According to binary-encounter-Bethe (BEB) theory on Hartree-Fock orbitals with an ωB97M-V threshold, gaseous Mg(NH2)2 (name: diamidomagnesium) (remark: this method missed its lab check) has a σ_max (total electron-impact ionization) of 8.54 Å².